Simulation summary

* monoclinic Pd5S2 (100) in C2/c, monoclinic, slab: large: the study of adsorption in HSE06 (starting from r2SCAN's structures) adsorption energy E_ads of O at the HSE06 level 1.86 eV